formula; symmetry; system; functional; remark; result
α-cristobalite SiO₂(101) surface with 4.9 single silanol groups per nm²; -; band of the Si-O stretch of OH bonded to Si (one mode per cell) at the reacting site after the step O-H* + GaMe3 → O-GaMe2* + CH4, 1.6 nm² surface cell; GGA-PBEsol; "such values missed their lab check in r2SCAN+rVV10; the product may have lower forms"; harmonic wavenumber 901 cm-1
(0001)-oriented β-Si₃N₄ with 6.0 NH₂ and 6.0 NH surface species per nm²; -; "band of the bend of SiH bonded to two Cl and N (mixed with the symmetric Si-N stretch of NH bonded to two Si; skeletal bend at SiH bonded to two Cl and N; the lower in wavenumber of 2 such; one mode per cell) at the reacting site after the step N-H* + SiHCl3 → N-SiHCl2* + HCl, 1.5 nm² surface cell"; r²SCAN+rVV10; "such values missed their lab check in r2SCAN+rVV10; the product may have lower forms"; harmonic wavenumber 797 cm-1
Ru(0001), with a quarter layer of O in hcp hollows (2×2); -; "band of the umbrella of CH3 bonded to Pt (the higher in wavenumber of 2 such; one mode per cell) at the reacting site after the step Pt(MeCp)Me3 → C9H15Pt* + H* (Pt(MeCp)Me3 dissociates at a C-H bond of the ring's methyl), 1.0 nm² cell"; GGA-PBEsol; "such values missed their lab check in r2SCAN+rVV10; the product may have lower forms"; harmonic wavenumber 1225 cm-1
4H-SiC; P6₃mc; Al at the Si position complexed with an O interstitial, 4H polytype, charge 0, Cs symmetry, local vibrational mode: the highest of 2, mainly a stretch of C-O; HSE06 at r²SCAN's lattice; -; harmonic wavenumber 1288 cm-1
clean (1̄11) surface of ZrO₂ in the monoclinic phase; -; gain peak (mostly the antisymmetric C-H stretch of CH3 bonded to Si) in the infrared difference spectrum (after less before, reacting groups only, field normal to the surface, 20 cm-1 line width) of the step SiMe3(NMe2) → SiMe3* + NMe2*, 1.3 nm² surface cell; r²SCAN+rVV10; "such values missed their lab check in r2SCAN+rVV10; the product may have lower forms"; harmonic wavenumber 3086 cm-1
uncovered (110) face of molybdenum; -; "band of the symmetric Mo-C stretch of CH2 bonded to C and three Mo (mixed with the skeletal bend at Mo bonded to C and 10 Mo; one mode per cell) at the reacting site after the step Et* → CH2=CH2* + H* (earlier: Et is adsorbed alone), 1.1 nm² surface cell"; rev-vdW-DF2; "such values missed their lab check in r2SCAN+rVV10; the product may have lower forms"; harmonic wavenumber 386 cm-1
wurtzite GaN; P63mc; Cd on Ga's site next to Si on Ga's site, charge 0, C1 symmetry, local vibrational mode: the 4th highest of 10 found about its light atoms, mainly a stretch of N-Si; r²SCAN; "the defect has a further local mode, which wasn't calculated; may lie within the host's longitudinal optical band"; "harmonic wavenumber 760 cm-1; harmonic wavenumber (³⁰Si in place of ²⁸Si at the defect's Si) 756 cm-1; harmonic wavenumber (¹⁵N in place of ¹⁴N at an N 1.79 Å from the defect's Si) 750 cm-1"
ZnO; -; Li at the Zn position complexed with Si at the Zn position, charge +1, Cs symmetry, local vibrational mode: the 3rd highest of 8 found about its light atoms; RPBE at r²SCAN's lattice; "its lab check passed, but had no case like this; further local modes may be missing"; harmonic wavenumber 810 cm-1
Ge(001)-(2×1) slab with the remaining surface sites passivated by hydrogen; -; "band of the twist of BH2 bonded to two Ge (mixed with the wag of H bonded to B and Ge; one mode per cell) at the reacting site after the step B2H6(g) → BH3* + BH3(g) (at the two atoms of one dimer (bare Ge and bare Ge)), 2.6 nm² surface cell"; r²SCAN+rVV10; the product may have lower forms; "harmonic wavenumber 936 cm-1; harmonic wavenumber with D in place of H 673 cm-1"
ZnTe; -; P at the Te position complexed with a vacancy on the Te sublattice, charge +1, Cs symmetry, local vibrational mode: the 2nd highest of 4; RPBE at r²SCAN's lattice; -; harmonic wavenumber (64-site cell, one k-point) 355 cm-1
adsorbate-free Si(100) with tilted dimers in a p(2×2) arrangement; -; "band of the rock of CH3 bonded to N (mixed with the bend of CH bonded to two C and Hf; antisymmetric N-C stretch of CH3 bonded to N; the 2nd highest in wavenumber of 3 such; 8 modes per cell) at the reacting site after the step HfCp(NMe2)3 → Hf(C5H5)(NMe2)2* + NMe2*, 1.2 nm² surface cell"; GGA-PBEsol; the product may have lower forms; harmonic wavenumber (intensity-weighted mean) 1101 cm-1
CuAu-I ordered InGaAs2; P-4m2; Be on Ga's site next to a vacancy of As, In and Ga in alternate (001) planes (the real alloy is mostly random), charge +2, Cs symmetry, local vibrational mode: the highest of 3, mainly a stretch of As-Be; HSE06 at r²SCAN's lattice; -; harmonic wavenumber (64-site cell, one k-point) 546 cm-1
a-InGaZnO₄ (6.9 OH/nm²); -; "band of the rock of CH3 bonded to Si (the 2nd highest in wavenumber of 3 such; one mode per cell) at the reacting site before the step O-H* + O-SiMe2(NMe2)* → (O)2SiMe2* + HNMe2 (earlier: SiMe2(NMe2)2 binds at O-H and loses NMe2 as HNMe2), 1.2 nm² surface cell"; rev-vdW-DF2; "such values missed their lab check in r2SCAN+rVV10; one small patch, and a learned potential made the glass"; harmonic wavenumber 728 cm-1
OH-terminated α-Al₂O₃(0001) with 15.3 bridging OH nm⁻²; -; "band of the twist of CH2 bonded to C and Ru (mixed with the rock of CH3 bonded to C; rock of CH2 bonded to C and Ru; one mode per cell) at the reacting site after the step Ru(dmbd)(CO)3 → Ru(dmbd)(CO)2* + CO (dmbd = 2,3-dimethylbutadiene), 1.4 nm² surface cell"; r²SCAN+rVV10; "such values missed their lab check in r2SCAN+rVV10; the product may have lower forms"; harmonic wavenumber 1035 cm-1
hydroxylated monoclinic HfO₂(1̄11) slab carrying 2.3 bridging and 2.3 terminal OH groups per square nanometer; -; band of the antisymmetric Mo-O stretch of O bonded to Hf and Mo (2 modes per cell) at the reacting site before the step O-H* + O-MoO2Cl* → (O)2MoO2* + HCl (earlier: MoO2Cl2 binds at O-H and loses Cl as HCl), 1.3 nm² surface cell; rev-vdW-DF2; "such values missed their lab check in r2SCAN+rVV10; other bonds also changed, which the equation doesn't show"; harmonic wavenumber (intensity-weighted mean) 799 cm-1
bare AlN(101̄0); -; "band of the symmetric Si-C stretch of CH3 bonded to Si (mixed with the Al-N stretch of N bonded to three Al and Si; skeletal bend at Al bonded to four N; the higher in wavenumber of 2 such; one mode per cell) at the reacting site after the step SiMe3(NMe2) → SiMe3* + NMe2*, 0.9 nm² surface cell"; r²SCAN+rVV10; "the product may have lower forms; less sure, as it couples to atoms that were held"; harmonic wavenumber 683 cm-1